When an Y(Ge) center in diamond-cubic germanium (at the chemical potential limit most favorable to the defect) is calculated with r2SCAN with HSE06 band edges (remark: further charges may be stable), the defect formation energy of the +1 charge state for EF at the valence band edge is 3.51 eV. When a F(O) center in monoclinic TaOI2 in No. 12 (in equilibrium with the host's decomposition products) is calculated with r2SCAN+rVV10 with HSE06 band edges (remark: further charges may be stable), the defect formation energy of the 0 charge state for EF at the valence band edge is 0.63 eV. When a Ni(Nb) center in monoclinic CuNbO3 in No. 12 (4h site at (0, 0.2, 0.5), under the most favorable growth conditions for the defect) is calculated with r2SCAN with HSE06 band edges, the defect formation energy of the -3 charge state for EF at the valence band edge is 4.47 eV. We ran r2SCAN with HSE06 band edges on a Cl(O) center in orthorhombic Sn7GeO16 in No. 71 (position 8l, fractional coordinates 0, 0.19, 0.38, optimal growth conditions for incorporating the defect) (remark: further charges may be stable) and found that its defect formation energy of the +1 charge state for EF at the valence band edge is -0.38 eV. When a Br(N) center in orthorhombic La2NBr2F in No. 72 (at the chemical potential limit most favorable to the defect) is calculated with r2SCAN with HSE06 band edges (remark: further charges may be stable), the defect formation energy of the +2 charge state for EF at the valence band edge is -3.65 eV. We ran r2SCAN with HSE06 band edges on La on Ba's site in BaAlNbO5 in C2/c (in the growth that favours it most) (remark: further charges may be stable) and found that its defect formation energy of the +1 charge state for EF at the valence band edge is -3.77 eV and its defect formation energy of the 0 charge state for EF at the valence band edge is 0.20 eV. We ran r2SCAN with HSE06 band edges on a Cl(O) center in orthorhombic Ca2VO4Cl in No. 57 (Wyck. 8e, frac. coords 0.46 0.23 0.62, defect's lowest-energy growth limit) (remark: further charges may be stable) and found that its defect formation energy of the +1 charge state for EF at the valence band edge is -1.23 eV. When a Cr(Sc) center in monoclinic YSc5N6 in No. 12 (4h site at (0, 0.17, 0.5), under the most favorable growth conditions for the defect) is calculated with r2SCAN with HSE06 band edges, the defect formation energy of the +3 charge state for EF at the valence band edge is 0.01 eV and the defect formation energy of the +2 charge state for EF at the valence band edge is 0.08 eV. We ran r2SCAN+rVV10 with HSE06 band edges on a Mn(Cd) center in CaAl2Si2-type BaCd2As2 (at the chemical potential limit most favorable to the defect) and found that its defect formation energy of the +1 charge state for EF at the valence band edge is 0.57 eV and its defect formation energy of the 0 charge state for EF at the valence band edge is 0.31 eV. We ran r2SCAN with HSE06 band edges on a Mn(Zn) center in monoclinic Zn4V2O9 in No. 4 (lattice site 2a (0.28 0.7 0.39), growth environment most favourable for its incorporation) and found that its defect formation energy of the 0 charge state for EF at the valence band edge is 0.36 eV. When C on O's site in NiAs-type BaO in P63/mmc (in the growth that favours it most) is calculated with r2SCAN with HSE06 band edges, the defect formation energy of the +3 charge state for EF at the valence band edge is -2.76 eV. When interstitial Ca in BaCaO2 in Pnma (in the growth that favours it most) is calculated with r2SCAN with HSE06 band edges (remark: further charges may be stable), the defect formation energy of the +2 charge state for EF at the valence band edge is -2.40 eV. We ran r2SCAN with HSE06 band edges on a Nb(i) center in monoclinic lutetium niobate (LuNbO4) in No. 13 (at the chemical potential limit most favorable to the defect) and found that its defect formation energy of the +5 charge state for EF at the valence band edge is -11.27 eV, its defect formation energy of the +4 charge state for EF at the valence band edge is -9.45 eV, its defect formation energy of the +3 charge state for EF at the valence band edge is -6.94 eV, its defect formation energy of the +2 charge state for EF at the valence band edge is -3.79 eV, its defect formation energy of the +1 charge state for EF at the valence band edge is -0.60 eV and its defect formation energy of the 0 charge state for EF at the valence band edge is 3.23 eV. When a W(Nb) center in trigonal BaNbSbO6 in No. 163 (at the chemical potential limit most favorable to the defect) is calculated with r2SCAN with HSE06 band edges, the defect formation energy of the +1 charge state for EF at the valence band edge is -2.59 eV, the defect formation energy of the 0 charge state for EF at the valence band edge is 0.81 eV and the defect formation energy of the -1 charge state for EF at the valence band edge is 4.71 eV. We ran r2SCAN with HSE06 band edges on a S(F) center in orthorhombic BaAuSF in No. 67 (at the chemical potential limit most favorable to the defect) and found that its defect formation energy of the 0 charge state for EF at the valence band edge is 2.05 eV and its defect formation energy of the -1 charge state for EF at the valence band edge is 2.12 eV. When Hf on Nb's site in B-Nb2O5 in C2/c (in the growth that favours it most) is calculated with r2SCAN with HSE06 band edges (remark: further charges may be stable), the defect formation energy of the -1 charge state for EF at the valence band edge is 3.03 eV.